Computed values

## low quartz (silica), Al-on-Si substitution (Al_Si), charge 0, spin 1/2, about C1 symmetry, nucleus: O with 1 Si at 1.67 Å and 1 Al at 1.83 Å, with the most spin
DD-PBE0 on HSE06 geometries results
remark: HSE06, which gave the structure, may spread the hole too far
isotropic ¹⁷O hyperfine coupling a: -61.1 MHz
axial ¹⁷O hyperfine coupling b (A∥ = a + 2b): -131 MHz
quadrupole coupling eQVzz/h of ¹⁷O: -14.6 MHz
net spin on the atom (in its Voronoi cell): 0.868 electrons

## m-hafnium oxide, Sn-on-Hf substitution (Sn_Hf), charge -1, spin 1/2, about C1 symmetry, nucleus: O with 3 Hf at 2.09 to 2.21 Å and 1 Sn at 2.36 Å, 2.36 Å from the atom with the most spin
r2SCAN on HSE06 geometries results
remark: this charge is never the stable one; in a test radical the isotropic part was over 25% off the all-electron value
isotropic ¹⁷O hyperfine coupling a: -60.6 MHz
axial ¹⁷O hyperfine coupling b (A∥ = a + 2b): -5.86 MHz

## α-alumina in #167, Si–vacancy defect pair (Si_Al–Va_O), charge 0, spin 1/2, about C1 symmetry, nucleus: O with 1 Si at 1.81 Å and 3 Al at 1.88 to 1.98 Å, 1.81 Å from the atom with the most spin
r2SCAN on HSE06 geometries results
remark: this charge is never the stable one; in a test radical the isotropic part was over 25% off the all-electron value
isotropic ¹⁷O hyperfine coupling a: -55.7 MHz
axial ¹⁷O hyperfine coupling b (A∥ = a + 2b): -5.53 MHz